1. Sc<sub>2</sub>Te<sub>3</sub> (#148): MACE-MPA-0 (machine-learned potential) shear modulus (VRH average) 23.94 GPa, Hill Young's modulus E<sub>H</sub> 58.53 GPa, elastic stiffness c11 65.24 GPa, elastic stiffness c12 17.27 GPa, elastic stiffness c13 21.15 GPa, elastic stiffness c33 67.18 GPa
2. åkermanite-type Sr<sub>2</sub>CuSi<sub>2</sub>O<sub>7</sub>: HSE shear modulus (VRH average) 44.31 GPa, Hill Young's modulus E<sub>H</sub> 115.0 GPa, elastic stiffness c11 172.7 GPa, elastic stiffness c12 77.15 GPa, elastic stiffness c13 55.42 GPa, elastic stiffness c33 138.8 GPa
3. In4Se3S (P2/m): rVV10 shear modulus (VRH average) 13.18 GPa, Hill Young's modulus E<sub>H</sub> 34.22 GPa, Poisson's ratio (Hill) 0.298
4. Ba<sub>3</sub>SrNb<sub>2</sub>O<sub>9</sub> (#164): r²SCAN shear modulus (VRH average) 55.89 GPa, Hill Young's modulus E<sub>H</sub> 140.9 GPa, elastic stiffness c11 204.5 GPa, elastic stiffness c12 71.61 GPa, elastic stiffness c13 66.97 GPa, elastic stiffness c33 107.9 GPa
5. ordered Hg<sub>0.25</sub>Mg<sub>0.5</sub>Zn<sub>0.25</sub>Te (#25): PET-OMat-S (machine-learned potential) shear modulus (VRH average) 14.27 GPa, Hill Young's modulus E<sub>H</sub> 37.75 GPa, largest normal-mode wavenumber at the simulation cell's Brillouin-zone center 250.7 cm⁻¹, mixing energy relative to HgZn<sub>3</sub>Te<sub>4</sub> and HgMg<sub>3</sub>Te<sub>4</sub> in the Pmm2 structure 6.791 meV atom⁻¹, Poisson's ratio (Hill) 0.323, speed of sound (longitudinal, polycrystalline) 3.281 km s⁻¹
6. SrCaCu2O4 (I4/mmm): PET-OMAD-S (machine-learned potential) shear modulus (VRH average) 67.88 GPa, Hill Young's modulus E<sub>H</sub> 172.9 GPa, mixing energy relative to SrCuO<sub>2</sub> and CaCuO<sub>2</sub> in the P4/mmm structure 15.69 meV atom⁻¹, Poisson's ratio (Hill) 0.274, speed of sound (longitudinal, polycrystalline) 6.353 km s⁻¹, transverse wave speed c<sub>T</sub> in a polycrystalline solid 3.545 km s⁻¹
7. Fe2Pt4Pd3 (C2/m): SevenNet-0 (machine-learned potential) shear modulus (VRH average) 49.93 GPa, Hill Young's modulus E<sub>H</sub> 137.4 GPa, Poisson's ratio (Hill) 0.376, speed of sound (longitudinal, polycrystalline) 4.067 km s⁻¹, transverse wave speed c<sub>T</sub> in a polycrystalline solid 1.814 km s⁻¹, Debye temperature from elastic constants 248.6 K
8. PdCuIn4 (I422): PET-OMAD-S (machine-learned potential) shear modulus (VRH average) 19.15 GPa, Hill Young's modulus E<sub>H</sub> 53.18 GPa, elastic stiffness c11 108.2 GPa, elastic stiffness c12 65.99 GPa, elastic stiffness c13 67.15 GPa, elastic stiffness c33 101.5 GPa
9. Mg5Au3 (I4/mcm): PET-OMat-S (machine-learned potential) shear modulus (VRH average) 19.07 GPa, Hill Young's modulus E<sub>H</sub> 52.22 GPa, elastic stiffness c11 111.4 GPa, elastic stiffness c12 58.94 GPa, elastic stiffness c13 35.04 GPa, elastic stiffness c33 117.5 GPa
10. BaPd<sub>8</sub>P<sub>2</sub> (#12): MACE-MPA-0 (machine-learned potential) shear modulus (VRH average) 33.39 GPa, Hill Young's modulus E<sub>H</sub> 91.05 GPa, Poisson's ratio (Hill) 0.364, speed of sound (longitudinal, polycrystalline) 4.111 km s⁻¹, transverse wave speed c<sub>T</sub> in a polycrystalline solid 1.903 km s⁻¹, Debye temperature from elastic constants 247.2 K
11. RuInO<sub>4</sub> (#13): GGA-PBEsol (remark: not the ground state; doubtful) shear modulus (VRH average) 64.99 GPa, Hill Young's modulus E<sub>H</sub> 173.2 GPa, Poisson's ratio (Hill) 0.333, speed of sound (longitudinal, polycrystalline) 6.231 km s⁻¹, transverse wave speed c<sub>T</sub> in a polycrystalline solid 3.119 km s⁻¹, Debye temperature from elastic constants 460.2 K
12. Nb<sub>4</sub>Si<sub>4</sub>Bi<sub>3</sub>Sb (#107): PET-OMat-S (machine-learned potential) shear modulus (VRH average) 76.97 GPa, Hill Young's modulus E<sub>H</sub> 188.2 GPa, largest normal-mode wavenumber at the simulation cell's Brillouin-zone center 352.4 cm⁻¹, mixing energy relative to NbSiSb and NbSiBi in the P4/nmm structure 6.903 meV atom⁻¹, Poisson's ratio (Hill) 0.223, speed of sound (longitudinal, polycrystalline) 4.980 km s⁻¹